According to HSE06, a Hf_Y-Ge_Y pair in cubic Y2O3 (most stable geometry for each charge state) (remark: not checked against measurements) has a lowest eigenvalue of the elastic dipole tensor in charge state -2, with the Fermi level at the VBM (positive for lattice expansion) of -1.8 eV, a middle eigenvalue of the elastic dipole tensor, charge state -2, EF at the valence band maximum (positive for lattice expansion) of 7.5 eV and a most positive principal value of the elastic dipole tensor for charge state -2, Fermi level pinned at the VBM (positive for an expansive defect) of 8.7 eV.
According to DD-r2SCAN, a Ti_Hf-La_Hf pair in hafnon (HfSiO4) (most stable geometry for each charge state) (remark: not checked against measurements) has a lowest eigenvalue of the elastic dipole tensor in charge state -1, with the Fermi level at the VBM (positive for lattice expansion) of 16.6 eV, a middle eigenvalue of the elastic dipole tensor, charge state -1, EF at the valence band maximum (positive for lattice expansion) of 16.8 eV and a most positive principal value of the elastic dipole tensor for charge state -1, Fermi level pinned at the VBM (positive for an expansive defect) of 20.9 eV.
At the r²SCAN level, a Sn_Hf-Nb_Hf pair in monoclinic HfO2 (most stable geometry for each charge state) (remark: the supercell may bias an open shell's anisotropy; not checked against measurements) shows a lowest eigenvalue of the elastic dipole tensor in charge state -2, with the Fermi level at the VBM (positive for lattice expansion) of 11.6 eV, a middle eigenvalue of the elastic dipole tensor, charge state -2, EF at the valence band maximum (positive for lattice expansion) of 14.4 eV and a most positive principal value of the elastic dipole tensor for charge state -2, Fermi level pinned at the VBM (positive for an expansive defect) of 23.9 eV.
At the HSE06 level, a Sn_Si-S_O pair in alpha-quartz SiO2 (P3221) (most stable geometry for each charge state) (remark: not checked against measurements) shows a P_min (q = 0), lowest principal value of the elastic dipole tensor Pij (P > 0 for expansion) of 2.9 eV, a middle principal value of the elastic dipole tensor Pij at q = 0 (positive = expands the crystal) of 7.9 eV and a largest principal value of the elastic dipole tensor in charge state 0 (positive for lattice expansion) of 13.3 eV.
At the HSE06 level, a S_C-Be_C pair in cubic diamond (C) (most stable geometry for each charge state) shows a lowest eigenvalue of the elastic dipole tensor in charge state -1, with the Fermi level at the VBM (positive for lattice expansion) of 21.6 eV, a middle eigenvalue of the elastic dipole tensor, charge state -1, EF at the valence band maximum (positive for lattice expansion) of 26.5 eV and a most positive principal value of the elastic dipole tensor for charge state -1, Fermi level pinned at the VBM (positive for an expansive defect) of 49.2 eV.
According to HSE06, a H_i-Ga_Mg pair in MgO (most stable geometry for each charge state) (remark: the pair may not be bound; not checked against measurements) has a lowest eigenvalue of the elastic dipole tensor in charge state +2, with the Fermi level at the VBM (positive for lattice expansion) of 1.9 eV, a middle eigenvalue of the elastic dipole tensor, charge state +2, EF at the valence band maximum (positive for lattice expansion) of 7.9 eV and a most positive principal value of the elastic dipole tensor for charge state +2, Fermi level pinned at the VBM (positive for an expansive defect) of 7.9 eV.
According to DD-r2SCAN, a V_B-C_As pair in cubic BAs (most stable geometry for each charge state) (remark: not checked against measurements) has a P_min (q = 0), lowest principal value of the elastic dipole tensor Pij (P > 0 for expansion) of -15.2 eV, a middle principal value of the elastic dipole tensor Pij at q = 0 (positive = expands the crystal) of -15.2 eV and a largest principal value of the elastic dipole tensor in charge state 0 (positive for lattice expansion) of -3.2 eV.
According to r²SCAN, a Bi_Si-Au_Si pair in Si (most stable geometry for each charge state) (remark: the spin is unsure) has a P_min (q = 0), lowest principal value of the elastic dipole tensor Pij (P > 0 for expansion) of 1.9 eV, a middle principal value of the elastic dipole tensor Pij at q = 0 (positive = expands the crystal) of 14.7 eV and a largest principal value of the elastic dipole tensor in charge state 0 (positive for lattice expansion) of 17.1 eV.
According to DD-r2SCAN, a Cd_Ga-Cd_Ga pair in GaN (most stable geometry for each charge state) (remark: not checked against measurements) has a P_min (q = 0), lowest principal value of the elastic dipole tensor Pij (P > 0 for expansion) of 19.5 eV, a middle principal value of the elastic dipole tensor Pij at q = 0 (positive = expands the crystal) of 19.9 eV and a largest principal value of the elastic dipole tensor in charge state 0 (positive for lattice expansion) of 26.2 eV.
At the HSE06 level, the fluorine interstitial adjacent to vanadium substituting for silicon in 4H-SiC (most stable geometry for each charge state) (remark: not checked against measurements) shows a P_min (q = 0), lowest principal value of the elastic dipole tensor Pij (P > 0 for expansion) of 13.7 eV, a middle principal value of the elastic dipole tensor Pij at q = 0 (positive = expands the crystal) of 14.6 eV and a largest principal value of the elastic dipole tensor in charge state 0 (positive for lattice expansion) of 16.3 eV.
At the r²SCAN level, a V_Al-Hf_Al pair in AlAs (in the most stable geometry along its diffusion pathway) (remark: not checked against measurements) shows a lowest eigenvalue of the elastic dipole tensor in charge state -2, with the Fermi level at the VBM (positive for lattice expansion) of -7.1 eV, a middle eigenvalue of the elastic dipole tensor, charge state -2, EF at the valence band maximum (positive for lattice expansion) of -3.3 eV and a most positive principal value of the elastic dipole tensor for charge state -2, Fermi level pinned at the VBM (positive for an expansive defect) of -0.2 eV.
At the HSE06 level, an Y_La-Si_La pair in hexagonal La2O3 (most stable geometry for each charge state) (remark: not checked against measurements) shows a lowest eigenvalue of the elastic dipole tensor in charge state +1, with the Fermi level at the VBM (positive for lattice expansion) of -17.5 eV, a middle eigenvalue of the elastic dipole tensor, charge state +1, EF at the valence band maximum (positive for lattice expansion) of -15.4 eV and a most positive principal value of the elastic dipole tensor for charge state +1, Fermi level pinned at the VBM (positive for an expansive defect) of 2.9 eV.
At the HSEsol level, a Nb_Sn-Ga_Sn pair in cassiterite (SnO2) (most stable geometry for each charge state) (remark: not checked against measurements) shows a P_min (q = 0), lowest principal value of the elastic dipole tensor Pij (P > 0 for expansion) of -12.6 eV, a middle principal value of the elastic dipole tensor Pij at q = 0 (positive = expands the crystal) of -10.9 eV and a largest principal value of the elastic dipole tensor in charge state 0 (positive for lattice expansion) of -5.3 eV.
According to r²SCAN, Al on Ca's site next to a vacancy of Ca in CaF2 (Fm-3m) (in the lowest form on its migration path) (remark: a rival form or path lies close; not checked against measurements) has a lowest eigenvalue of the elastic dipole tensor in charge state -1, with the Fermi level at the VBM (positive for lattice expansion) of 3.2 eV, a middle eigenvalue of the elastic dipole tensor, charge state -1, EF at the valence band maximum (positive for lattice expansion) of 4.7 eV and a most positive principal value of the elastic dipole tensor for charge state -1, Fermi level pinned at the VBM (positive for an expansive defect) of 6.2 eV.
At the DD-r2SCAN level, a V_Al-N_O pair in rhombohedral LaAlO3 (most stable geometry for each charge state) (remark: rough, as the host's stress is far from linear; the supercell may bias an open shell's anisotropy; not checked against measurements) shows a lowest eigenvalue of the elastic dipole tensor in charge state +1, with the Fermi level at the VBM (positive for lattice expansion) of 2.4 eV, a middle eigenvalue of the elastic dipole tensor, charge state +1, EF at the valence band maximum (positive for lattice expansion) of 4.3 eV and a most positive principal value of the elastic dipole tensor for charge state +1, Fermi level pinned at the VBM (positive for an expansive defect) of 14.2 eV.
According to HSEsol, a P_Si-Al_Si pair in sinoite (Si2N2O) (most stable geometry for each charge state) (remark: the supercell may bias an open shell's anisotropy; not checked against measurements) has a lowest eigenvalue of the elastic dipole tensor in charge state +1, with the Fermi level at the VBM (positive for lattice expansion) of -3.2 eV, a middle eigenvalue of the elastic dipole tensor, charge state +1, EF at the valence band maximum (positive for lattice expansion) of -0.4 eV and a most positive principal value of the elastic dipole tensor for charge state +1, Fermi level pinned at the VBM (positive for an expansive defect) of 1.2 eV.
According to DD-r2SCAN, an Y_Zr-Y_Zr pair in zircon (ZrSiO4) (most stable geometry for each charge state) (remark: the spin is unsure; the supercell may bias an open shell's anisotropy; not checked against measurements) has a P_min (q = 0), lowest principal value of the elastic dipole tensor Pij (P > 0 for expansion) of 21.0 eV, a middle principal value of the elastic dipole tensor Pij at q = 0 (positive = expands the crystal) of 26.2 eV and a largest principal value of the elastic dipole tensor in charge state 0 (positive for lattice expansion) of 32.5 eV.
According to HSE06, Hf on Al's site next to Y on Al's site in wurtzite AlN (P63mc) (in its lowest form at each charge) (remark: not checked against measurements) has a lowest eigenvalue of the elastic dipole tensor in charge state +1, with the Fermi level at the VBM (positive for lattice expansion) of 25.0 eV, a middle eigenvalue of the elastic dipole tensor, charge state +1, EF at the valence band maximum (positive for lattice expansion) of 27.7 eV and a most positive principal value of the elastic dipole tensor for charge state +1, Fermi level pinned at the VBM (positive for an expansive defect) of 27.9 eV.
According to r²SCAN, a Ti_Hf-La_Hf pair in ordered Hf0.5Zr0.5O2 (Pc) (ordered alloy, ground-state structure in each charge state) (remark: the pair may not be bound; the supercell may bias an open shell's anisotropy; not checked against measurements) has a lowest eigenvalue of the elastic dipole tensor in charge state -3, with the Fermi level at the VBM (positive for lattice expansion) of 14.3 eV, a middle eigenvalue of the elastic dipole tensor, charge state -3, EF at the valence band maximum (positive for lattice expansion) of 23.8 eV and a most positive principal value of the elastic dipole tensor for charge state -3, Fermi level pinned at the VBM (positive for an expansive defect) of 35.7 eV.
According to r²SCAN, a H_i-V_Ga pair in GaAs (most stable geometry for each charge state) has a lowest eigenvalue of the elastic dipole tensor in charge state -1, with the Fermi level at the VBM (positive for lattice expansion) of -6.8 eV, a middle eigenvalue of the elastic dipole tensor, charge state -1, EF at the valence band maximum (positive for lattice expansion) of -2.2 eV and a most positive principal value of the elastic dipole tensor for charge state -1, Fermi level pinned at the VBM (positive for an expansive defect) of -1.1 eV.
According to PBEsol, As_i in C-type Sc2O3 (in the most stable geometry along its diffusion pathway) (remark: not checked against measurements) has a lowest eigenvalue of the elastic dipole tensor in charge state -1, with the Fermi level at the VBM (positive for lattice expansion) of 15.6 eV, a middle eigenvalue of the elastic dipole tensor, charge state -1, EF at the valence band maximum (positive for lattice expansion) of 18.8 eV and a most positive principal value of the elastic dipole tensor for charge state -1, Fermi level pinned at the VBM (positive for an expansive defect) of 30.9 eV.
According to r²SCAN, a V_Sb-Si_Sb pair in GaSb (most stable geometry for each charge state) (remark: not checked against measurements) has a P_min (q = 0), lowest principal value of the elastic dipole tensor Pij (P > 0 for expansion) of -17.2 eV, a middle principal value of the elastic dipole tensor Pij at q = 0 (positive = expands the crystal) of -6.8 eV and a largest principal value of the elastic dipole tensor in charge state 0 (positive for lattice expansion) of -5.3 eV.
According to DD-r2SCAN, a S_P-Be_In pair in InP (most stable geometry for each charge state) has a P_min (q = 0), lowest principal value of the elastic dipole tensor Pij (P > 0 for expansion) of -10.7 eV, a middle principal value of the elastic dipole tensor Pij at q = 0 (positive = expands the crystal) of -10.7 eV and a largest principal value of the elastic dipole tensor in charge state 0 (positive for lattice expansion) of -9.5 eV.
At the r²SCAN level, Cr_i in argutite (GeO2) (in the most stable geometry along its diffusion pathway) (remark: a rival form or path lies close; the supercell may bias an open shell's anisotropy; not checked against measurements) shows a lowest eigenvalue of the elastic dipole tensor in charge state +3, with the Fermi level at the VBM (positive for lattice expansion) of 12.5 eV, a middle eigenvalue of the elastic dipole tensor, charge state +3, EF at the valence band maximum (positive for lattice expansion) of 22.8 eV and a most positive principal value of the elastic dipole tensor for charge state +3, Fermi level pinned at the VBM (positive for an expansive defect) of 41.2 eV.
According to HSE06, a N_Ge-Ga_Ge pair in Ge (most stable geometry for each charge state) has a lowest eigenvalue of the elastic dipole tensor in charge state -2, with the Fermi level at the VBM (positive for lattice expansion) of -14.4 eV, a middle eigenvalue of the elastic dipole tensor, charge state -2, EF at the valence band maximum (positive for lattice expansion) of -14.2 eV and a most positive principal value of the elastic dipole tensor for charge state -2, Fermi level pinned at the VBM (positive for an expansive defect) of 5.0 eV.
At the HSEsol level, a Mg_Si-Al_Si pair in beta-Si3N4 (most stable geometry for each charge state) (remark: not checked against measurements) shows a lowest eigenvalue of the elastic dipole tensor in charge state -1, with the Fermi level at the VBM (positive for lattice expansion) of 8.9 eV, a middle eigenvalue of the elastic dipole tensor, charge state -1, EF at the valence band maximum (positive for lattice expansion) of 16.2 eV and a most positive principal value of the elastic dipole tensor for charge state -1, Fermi level pinned at the VBM (positive for an expansive defect) of 25.6 eV.
According to r²SCAN, a Mg_Cu-Cl_O pair in cuprite Cu2O (most stable geometry for each charge state) (remark: the supercell may bias an open shell's anisotropy; not checked against measurements) has a lowest eigenvalue of the elastic dipole tensor in charge state -1, with the Fermi level at the VBM (positive for lattice expansion) of -10.9 eV, a middle eigenvalue of the elastic dipole tensor, charge state -1, EF at the valence band maximum (positive for lattice expansion) of -6.4 eV and a most positive principal value of the elastic dipole tensor for charge state -1, Fermi level pinned at the VBM (positive for an expansive defect) of -4.0 eV.
According to PBEsol, a V_Ta-Ni_Ta pair in rock-salt TaC (Fm-3m) (in the most stable geometry along its diffusion pathway) (remark: a rival form or path lies close; not checked against measurements) has a lowest eigenvalue of the elastic dipole tensor (positive for lattice expansion) of -12.1 eV, an intermediate eigenvalue of the elastic dipole tensor (positive for lattice expansion) of -7.5 eV and a largest principal value of the elastic dipole tensor (positive for lattice expansion) of -5.0 eV.
According to r²SCAN, Sc on Zn's site in zinc-blende ZnS (F-43m) (in its lowest form at each charge) (remark: not checked against measurements) has a P_min (q = 0), lowest principal value of the elastic dipole tensor Pij (P > 0 for expansion) of 5.3 eV, a middle principal value of the elastic dipole tensor Pij at q = 0 (positive = expands the crystal) of 5.3 eV and a largest principal value of the elastic dipole tensor in charge state 0 (positive for lattice expansion) of 6.8 eV.
According to HSE06, N on O's site next to interstitial H in theta-Al2O3 (C2/m) (in its lowest form at each charge) (remark: not checked against measurements) has a P_min (q = 0), lowest principal value of the elastic dipole tensor Pij (P > 0 for expansion) of 2.5 eV, a middle principal value of the elastic dipole tensor Pij at q = 0 (positive = expands the crystal) of 4.1 eV and a largest principal value of the elastic dipole tensor in charge state 0 (positive for lattice expansion) of 6.8 eV.
At the HSE06 level, a Fe_Ga-Ca_Ga pair in monoclinic Ga2O3 (most stable geometry for each charge state) (remark: the supercell may bias an open shell's anisotropy; not checked against measurements) shows a P_min (q = 0), lowest principal value of the elastic dipole tensor Pij (P > 0 for expansion) of 8.8 eV, a middle principal value of the elastic dipole tensor Pij at q = 0 (positive = expands the crystal) of 13.2 eV and a largest principal value of the elastic dipole tensor in charge state 0 (positive for lattice expansion) of 14.8 eV.
At the r²SCAN level, a Ga_In-C_O pair in bixbyite In2O3 (Ia-3) (most stable geometry for each charge state) (remark: the supercell may bias an open shell's anisotropy; not checked against measurements) shows a lowest eigenvalue of the elastic dipole tensor in charge state +3, with the Fermi level at the VBM (positive for lattice expansion) of 13.1 eV, a middle eigenvalue of the elastic dipole tensor, charge state +3, EF at the valence band maximum (positive for lattice expansion) of 16.7 eV and a most positive principal value of the elastic dipole tensor for charge state +3, Fermi level pinned at the VBM (positive for an expansive defect) of 26.4 eV.